Calculated properties

compound	symmetry	theory	result
ordered Ba0.5Ca0.5Te2	I422, #97	DFT-r2SCAN	E_form -1.3 eV per atom
BaIn4	I4/mmm, #139	DFT-r2SCAN	cell volume per atom 30 A^3/atom